First-principles data

hydroxylated (0001) surface of α-Al<sub>2</sub>O<sub>3</sub>, with 15.3 nm⁻² bridging OH, one impact of a neutral 25 eV Ar atom, impinging along the normal, aimed 0.1 Å from the highest Al, with the line 1.63 Å from an H atom 0.8 Å over the top and 1.67 Å from an H atom 0.8 Å over the top, surface at 0 K | r2SCAN molecular dynamics (remark: not checked against measurements; the total energy wasn't well conserved; one trajectory, not a mean) | kinetic energy of the reflected Ar 5.27 eV | share of its energy that the reflected Ar keeps 21.1 %
adsorbate-free Cu(100), one impact of a neutral 25 eV Ar atom, 0 K slab, normal-incidence trajectory whose line lies 0.95 Å and 1.75 Å from two Cu atoms at the top | RPBE molecular dynamics (remark: not checked against measurements; one trajectory, not a mean) | kinetic energy of the reflected Ar 3.57 eV | share of its energy that the reflected Ar keeps 14.3 %
bare TiN(100), one impact of a neutral 50 eV Ar atom, incident along the normal, on a line that passes 0.63 Å from N at the top and 1.49 Å from Ti 0.2 Å below the top, slab at 0 K | r2SCAN molecular dynamics (remark: not checked against measurements; one trajectory, not a mean) | kinetic energy of the reflected Ar 9.11 eV | share of its energy that the reflected Ar keeps 18.2 % | exit angle of the reflected Ar (from the normal) 22 degrees | scattering angle of the reflected Ar (from its incident direction) 158 degrees
bromine-terminated silicon (100) in the 2×1 reconstruction (one Br at each end of every dimer), one impact of a neutral 50 eV Ar atom, incident at 30° from the normal, on a line that passes 1.79 Å from Br 2.1 Å above the top and 1.40 Å from Si at the top, slab at 0 K | r2SCAN molecular dynamics (remark: not checked against measurements; one trajectory, not a mean) | kinetic energy of the reflected Ar 1.62 eV | share of its energy that the reflected Ar keeps 3.2 % | kinetic energy of the Br ejected from the front 1.89 eV | exit angle of the Br ejected from the front (from the normal) 49 degrees | exit angle of the reflected Ar (from the normal) 18 degrees | scattering angle of the reflected Ar (from its incident direction) 148 degrees
isolated h-BN monolayer, one impact of a neutral 15 eV Ar atom, incident along the normal, aimed at a point 0.1 Å from the highest B atom, on a line that passes 0.10 Å from B at the top and 1.38 Å from N at the top, slab at 0 K | r2SCAN molecular dynamics (remark: not checked against measurements; one trajectory, not a mean) | kinetic energy of the reflected Ar 0.87 eV | share of its energy that the reflected Ar keeps 5.8 % | exit angle of the reflected Ar (from the normal) 1 degrees | scattering angle of the reflected Ar (from its incident direction) 179 degrees
β-Si3N4(0001) with 6.0 OH and 6.0 NH per nm², one impact of a neutral 25 eV Ar atom, incident along the normal, on a line that passes 1.51 Å from H 1.1 Å above the top and 0.44 Å from H 0.5 Å above the top, slab at 0 K | r2SCAN molecular dynamics (remark: not checked against measurements; one trajectory, not a mean) | kinetic energy of the reflected Ar 4.60 eV | share of its energy that the reflected Ar keeps 18.4 % | exit angle of the reflected Ar (from the normal) 18 degrees | scattering angle of the reflected Ar (from its incident direction) 162 degrees
free sheet of graphene, one impact of a neutral 50 eV Ar atom, incident along the normal, on a line that passes 1.10 Å from C at the top and 1.11 Å from C at the top, slab at 0 K | r2SCAN molecular dynamics (remark: not checked against measurements; one trajectory, not a mean) | kinetic energy of the reflected Ar 1.55 eV | share of its energy that the reflected Ar keeps 3.1 % | exit angle of the reflected Ar (from the normal) 35 degrees | scattering angle of the reflected Ar (from its incident direction) 145 degrees